First-principles data

Within r2SCAN+rVV10, a Pca2_1 HfO2 (111) slab in vacuum (6 cation layers) (P ∥ c, 1 OH⁻ (positive face) and 1 H⁺ (negative face) per 45 Å² cell, with 2 La in place of Hf and 1 missing O, dopants in the +P face's outermost cation layer) (remark: not checked against measurements; sensitive to the arrangement of H; the k-mesh can miss a band edge) is found to have an ionisation energy of the positively polarised face of 5.49 eV, an ionization energy (IE) at the face with negative polarization charge of 6.30 eV, an electron affinity E_vac − EC on the side with positive bound polarization charge of 1.08 eV, an electron affinity (EA) on the face with negative polarisation charge of 1.89 eV and a calculated bandgap (counting any surface states) of 4.41 eV.
a substrate-free film of 6 cation layers cut parallel to (10-10) from a wurtzite-type AlN crystal (P63mc) (dopants in the middle layers: 1 Ga for Al in a bare 3×2 cell of 92 Å²) was studied in r2SCAN+rVV10 (remark: not checked against measurements; the k-mesh can miss a band edge), where its mean ionization potential (IP) of the top and bottom surfaces equals 5.85 eV, its χ (mean of both faces) equals 2.64 eV and its calculated bandgap (counting any surface states) equals 3.20 eV.
Within r2SCAN+rVV10, a substrate-free film of 8 cation planes cut parallel to (100) from a halite-type AlN crystal (Fm-3m) (2×2 slab model with a 32 Å² cross section, 3 H2O added to each of its two faces) (remark: the same calculation in HSE06 missed its lab check; it may have no barrier to the lower form; sensitive to the arrangement of H; only metastable; the k-mesh can miss a band edge) is found to have an ionisation energy I from bulk Ev (mean of top and bottom faces) of 5.11 eV.
Within one-shot HSE06 on r2SCAN+rVV10 orbitals and geometries, a Pca2_1 Hf0.5Zr0.5O2 (001) slab in vacuum (6 cation layers) (polar axis c, Hf and Zr in alternate planes, 1×2 cell, with 2 × (OH⁻ added on the positive face and H⁺ added on the negative face), doped with 1 N for O and 1 F for O per 53 Å² cell, dopants in the outermost cation layer at the polarization's positive face) (remark: not checked against measurements; includes a lasting rearrangement of the host; sensitive to the arrangement of H; the k-mesh can miss a band edge) is found to have an ionisation energy of the positively polarised face of 7.10 eV, an ionization energy (IE) at the face with negative polarization charge of 6.66 eV, an electron affinity E_vac − EC on the side with positive bound polarization charge of 1.80 eV, an electron affinity (EA) on the face with negative polarisation charge of 1.37 eV and a calculated bandgap (counting any surface states) of 5.30 eV.